Calculated properties

a mean-field microkinetic model on r2SCAN+rVV10//rev-vdW-DF2 (worse than guessing on published processes) gives thermal ALD of TiSi2 on Si-terminated C49-TiSi2(021) (axes a < c < b) from Ti(N(CH3)2)3Cp, then SiH2I2 (doses: 10 Pa for 2 s then 100 Pa for 10 s, with 5 s purges) (remark: this model missed its lab check; the model has no sink for the precursor's carbon, so any that stays limits growth; some by-products' volatility is assumed; no growth of TiSi2, with solid SiC favoured; that may be false, as this functional puts deposition too far uphill) a net areal density of Si atoms added per cycle at 400 °C of 0.00 atoms/nm² and a net areal density of Ti atoms added per cycle at 400 °C of 0.00 atoms/nm².